First-principles data

crystal; space group; case; functional; remark; result
AlN; -; platinum substituting for aluminum, charge +2, spin 1/2, about Cs symmetry, nucleus: Pt with 4 N at 1.97 to 2.03 Å, part of the defect and with the most spin; HSE06; -; "net unpaired spin inside the atomic Voronoi polyhedron 0.405 electrons; s-orbital spin population in the atom's PAW sphere -0.002 electrons; spin-up minus spin-down p occupation in the atom's PAW sphere 0.023 electrons; d-orbital spin population in the atom's PAW sphere 0.327 electrons"
OH/H2O-terminated GaN(0001) (3:1, one ligand on every top Ga) after OH-to-Cl exchange at 8.6 sites/nm²; -; reaction OH(surface) + HCl(g) → Cl(surface) + H2O(g), 1.05 nm² supercell; rev-vdW-DF2//r2SCAN+rVV10; "not checked against measurements; a rebuilt layer, which a real surface needn't reach; the polar slab has an unscreened field; the starting surface has a lower form"; integral reaction energy at this coverage, averaged from zero coverage -0.28 eV
amorphous In-Ga mixed oxide with a molar In-to-Ga ratio of 2:1; -; "In atom (with a share of the trapped electrons; neighbours O at 2.05, 2.09, 2.15 and 2.23 Å; nearest metal In at 2.91 Å; 2.16 Å from the defect) at an O vacancy with one H 2.6 Å away (charge -1; as H on metal; the missing O was bonded to 3 In and 1 Ga; the metals nearest to the vacant site are In at 1.7 Å, Ga at 2.2 Å, In at 2.2 Å, Ga at 2.5 Å and Ga at 3.5 Å)"; r2SCAN; "such values missed their lab check, which had only other elements; a learned potential made the glass; metals trap two of the electrons, and in HSE06 such forms are almost never as stable as charge +1; the sign means little, as η is near 1"; "¹¹⁵In quadrupole coupling C_Q (eQV_zz/h) 139 MHz; η (EFG) 0.87"
α-cristobalite SiO2(101) slab with 4.9 single Si–OH groups per square nanometer of surface; -; "reaction O-SiCl3* + H2O2 → O-SiCl2(OOH)* + HCl (co-reactant's ligand exchange; following O-H* + SiCl4 → O-SiCl3* + HCl; the grafted Si is bonded to one O of the surface), cell area 1.63 nm²"; r2SCAN+rVV10; -; "ZPE correction to the activation energy relative to the adsorbed state -0.10 eV; zero-point energy of the transition state relative to that of the isolated reactants -0.03 eV; zero-point correction to the adsorption energy of the unreacted molecule 0.07 eV; ΔZPE (separated reactants → separated products) -0.08 eV"
amorphous mixed oxide of indium, gallium and zinc in the atomic proportions 1:3:6; -; "O atom (bonded to 1 In and 3 Zn; 2.11 Å from the defect) at an O vacancy (charge +2; the missing O was bonded to 1 In and 3 Zn; nearest metals Zn at 2.2 Å, Zn at 2.2 Å, Zn at 2.3 Å, In at 2.4 Å and Zn at 3.0 Å)"; r2SCAN; "such values missed their lab check; a learned potential made the glass; includes a lasting rearrangement of the glass"; "¹⁷O C_Q 1.68 MHz; η (EFG) 0.30"
antiparallel bilayer of GaSe-type AlSe on GaSe midway between AbbA BaaB and AbbA CbbC stacking; -; site letters run upward, cations lowercase and anions uppercase, layers constrained to equal in-plane lattice constants; HSE06-D3(BJ) on r2SCAN+rVV10 geometries; not checked against measurements; electrostatic potential jump from the vacuum below to the vacuum above 21.3 mV
tetragonal Al3Zr; No. 139; freestanding 0.83 nm (101) film, D0_23 structure, 17-layer slab, both surfaces Al-terminated, cut plane 0.49 Å above the next Al layer, T = 300 K, current along [1-1-1]; PBEsol on rescaled r2SCAN geometries; not checked against measurements; "ballistic conductance per unit width G/W 3.59 G₀/nm; conductance per unit cross-section in the ballistic limit 0.337 ×10¹⁵ S/m²; ratio of ballistic conductance per cross-sectional area to that of the bulk 1.07; electrical conductivity normalized to the bulk value for the same constant relaxation time 0.457"
amorphous mixed oxide of indium, gallium and zinc in the atomic proportions 2:3:1; -; "O atom (bonded to 3 Ga; 2.36 Å from the defect) at an O vacancy holding one H (charge -1; as H on metal; the missing O was bonded to 1 In, 2 Ga and 1 Zn; nearest metals Zn at 1.6 Å, Ga at 2.0 Å, Ga at 2.1 Å, In at 2.5 Å and Ga at 2.9 Å)"; r2SCAN; "such values missed their lab check; a learned potential made the glass; it may ionize in a larger cell; metals trap two of the electrons, and in HSE06 such forms are almost never as stable as charge +1"; "¹⁷O C_Q 4.56 MHz; η (EFG) 0.89"
unmodified tantalum (110); -; ordered monolayer of the carboxylic acid C7H5F9O2 (R-COOH → RCOO* + ½ H2, R = 1H,1H,2H,2H-perfluorohexyl), coverage 3.26 molecules nm⁻², 1 per surface cell; rev-vdW-DF2; "this kind of calculation missed its lab check; a carboxylate has bent over, and binds through its carbon too"; d_SAM (top uncoated-surface atom to top adsorbate atom, excl. H) 9.0 angstrom
individual Mo adatom at the Pd(111) B-step with triangular microfacets; -; -; transition-state theory on r2SCAN+rVV10 with PBEsol's prefactor; "this method missed its lab check on barriers; the adatom is metastable, as it's lower once it enters or rearranges the surface; functionals disagree on its spin; the slab's magnetism may be an artefact; the prefactor is assumed, and may be tenfold off"; "hop frequency per pathway along the bottom of the step at 25 °C 180000 s⁻¹; hop frequency per pathway along the bottom of the step at 100 °C 5.5e+06 s⁻¹; hop frequency per pathway along the bottom of the step at 250 °C 2.7e+08 s⁻¹; hop frequency per pathway along the bottom of the step at 400 °C 2.4e+09 s⁻¹"
Hf substituting for Si near the interface between HfO2 and Si(001); -; 0.4 Å into amorphous HfO2 from interface 2, the lower Si(001) face against HfO2, site bonded to 2 O + 2 Si; HISS; "one site in one model; shallow levels aren't counted; includes a wider rearrangement of the stack"; "ground-state charge state in the p-type limit (E_F at the Si VBM) 2 e; equilibrium charge state at E_F = E_C in Si 0.00 e"
RhCl(PF3)2* + B* → Rh(PF3)2* + BCl* on Rh(111) predosed to 23.5 B per nm²; -; supercell area of 1.57 nm²; harmonic transition-state theory on rev-vdW-DF2; "this method missed its lab check on clean surfaces' barriers; the surface itself rearranges; a bond is so stretched that an adsorbate may be little more than its pieces; the layer rearranges into a higher form than its reference, and a lower one may exist; it may split as it lands; the layer has a lower arrangement that the search missed; the barrier may be far too high, as the path may not begin at the reactant's lowest pose; the search may have missed a lower arrangement of the layer; may be too fast, as any rise to the separated fragments isn't counted"; "log₁₀(k_1/s⁻¹), forward step, per site with θ = 1 for each adsorbed reactant, T = 200 °C -1.4; log₁₀(k_1/s⁻¹), forward step, per site with θ = 1 for each adsorbed reactant, T = 300 °C 1.1; log₁₀(k_1/s⁻¹), forward step, per site with θ = 1 for each adsorbed reactant, T = 400 °C 2.8"